First-principles data

SrSn2F6 in C2/c | r2SCAN | average partial charge on strontium by Bader partitioning 1.75 e | average partial charge on tin by Bader partitioning 1.55 e | average partial charge on fluorine by Bader partitioning -0.81 e
Pt3TaLa2Si4 in P-4m2 | r2SCAN | average partial charge on lanthanum by Bader partitioning 1.59 e | average partial charge on tantalum by Bader partitioning 1.00 e | average partial charge on platinum by Bader partitioning -1.79 e | average partial charge on silicon by Bader partitioning 0.29 e